Computed values

compound; symmetry; case; method; electronic density of states near the Fermi level (within about 0.4 eV) [states/eV per atom]
TiSn2PtSe8; P1; neutral Se vacancy (site 7 of 8), 24-atom cell; r²SCAN+rVV10; 0.259
ZrTi2WC4; C2/m; -; HSE06; 0.243
Ti2CN; P-1; -; r2SCAN; 0.309
Ta2CSe2; C2/m; -; HSE06+D3(BJ); 0.164